## a Si dangling bond (backed by two O and one Si) near the interface of SiO2 on Si(001) (model 2), 0.9 Å into the amorphous SiO2 from interface 1, total charge 0, reaction: Si-H → bare Si + H on a nearby anion
DFT-HSE06 results
remark: one path at one site in one model; a route with other bond changes is lower; this method missed its lab check
forward energy barrier: 3.56 eV
back-reaction barrier, Eb,rev: 1.04 eV

## O vacancy in the vicinity of the a-InGaZnO4/a-SiO2 interface (model no. 2), 2.3 Å into the amorphous InGaZnO4 from interface 1, total charge +2, reaction: H in the O vacancy + H on a nearby anion → the vacancy + H2
DFT-r2SCAN results
remark: one path at one site in one model; an end point may not be fully relaxed; may include a change elsewhere in the stack; the reactants have a lower arrangement; not checked against measurements
forward energy barrier: 0.95 eV

## Si dangling bond back-bonded to three C atoms near the interface of SiO2 on the polar faces of 4H-SiC (model 2), 0.7 Å into the 4H-SiC from interface 1, the Si face, (0001), of 4H-SiC against SiO2, total charge 0, reaction: Si• + H2 → Si-H + H
DFT-HSE06 results
remark: one path at one site in one model; this method missed its lab check
forward energy barrier: 0.61 eV
back-reaction barrier, Eb,rev: 0.04 eV
energy difference between final and initial states, E_f − Ei: 0.57 eV

## an N dangling bond (backed by two Si) near the interface of Si3N4 on the polar faces of Al0.25Ga0.75N, 1.8 Å into the amorphous Si3N4 from interface 2, the N face, (000-1), of Al0.25Ga0.75N against Si3N4, total charge 0, reaction: among the atoms of N• + H2, a step that breaks N-H and N-H and forms N-Si, N-H and Si-H
DFT-HSE06 results
remark: one path at one site in one model; a more direct path may be much lower; the dangling bond's spin starts on another atom; more than one step, with one saddle converged; not checked against measurements
forward energy barrier: 2.22 eV

## oxygen vacancy (V_O) close to the interface between amorphous HfO2 and amorphous InGaZn4O7, 1.8 Å into the amorphous InGaZn4O7 from interface 1, total charge +1, reaction: H in the O vacancy → the vacancy + H on a nearby anion
HISS results
remark: one path at one site in one model; more than one step, with one saddle converged; not checked against measurements
forward energy barrier: 1.53 eV

## oxygen vacancy (V_O) close to the interface between amorphous HfO2 and amorphous In2O3, 5.4 Å into the amorphous HfO2 from interface 1, total charge +2, reaction: H in the O vacancy + H on a nearby anion → the vacancy + H2
DFT-r2SCAN results
remark: one path at one site in one model; may include a change elsewhere in the stack; not checked against measurements
forward energy barrier: 1.09 eV
back-reaction barrier, Eb,rev: 0.55 eV
energy difference between final and initial states, E_f − Ei: 0.54 eV

## near-interface As dangling bond backed by Al, Ga and In (one each) in an Al2O3 on As-terminated In0.5Ga0.5As(001) stack, 1.1 Å into the In0.5Ga0.5As from interface 1, the upper As-terminated (001) face of In0.5Ga0.5As against Al2O3, total charge +1, reaction: As-H + H on an anion → bare As + H2
DFT-r2SCAN results
remark: one path at one site in one model; the bonds that change differ from those named; not checked against measurements
forward energy barrier: 0.92 eV
back-reaction barrier, Eb,rev: 0.75 eV
energy difference between final and initial states, E_f − Ei: 0.17 eV

## regular In-O bond near the a-Al2O3/a-InGaZnO4 interface, 3.3 Å into the amorphous InGaZnO4 from interface 2, total charge 0, reaction: In-O + NH3 → In-NH2 + H-O
HISS results
remark: one path at one site in one model; not checked against measurements
forward energy barrier: 0.99 eV
back-reaction barrier, Eb,rev: 0.51 eV
energy difference between final and initial states, E_f − Ei: 0.49 eV

## SiO2-covered Si(110) capped with HfO2, Si dangling bond (backed by three Si, a centre of the Pb family) near the interface, 0.7 Å into the Si from interface 1, the upper (110) face of Si against SiO2, total charge 0, reaction: Si• + H2 → Si-H + H
RPBE results
remark: one path at one site in one model; a doubtful saddle; no saddle lies above both ends; the same calculation in HSE06 missed its lab check
forward energy barrier: 1.12 eV

## near-interface trivalent silicon (two Si back bonds, one O back bond), Al2O3 on Si(001), 0.6 Å into the Si from interface 1, the upper (001) face of Si against Al2O3, total charge 0, reaction: Si-H + HF → Si-F + H2
DFT-HSE06 results
remark: one path at one site in one model; not checked against measurements
forward energy barrier: 1.70 eV
back-reaction barrier, Eb,rev: 1.44 eV
energy difference between final and initial states, E_f − Ei: 0.26 eV

## Si dangling bond back-bonded to three O atoms near the interface of SiO2 on Si0.5Ge0.5(001) strained to Si, 3.6 Å into the amorphous SiO2 from interface 2, total charge +1, reaction: Si-H + H on an anion → bare Si + H2
DFT-HSE06 results
remark: one path at one site in one model; this method missed its lab check
forward energy barrier: 0.78 eV
back-reaction barrier, Eb,rev: 0.34 eV
energy difference between final and initial states, E_f − Ei: 0.45 eV

## an O vacancy near the interface of amorphous HfO2 on amorphous Al2O3, 5.0 Å into the amorphous Al2O3 from interface 1, total charge 0, reaction: the O vacancy + H2 → 2 H on its cations
DFT-r2SCAN results
remark: one path at one site in one model; may include a change elsewhere in the stack; not checked against measurements
forward energy barrier: 0.52 eV
back-reaction barrier, Eb,rev: 3.68 eV
energy difference between final and initial states, E_f − Ei: -3.16 eV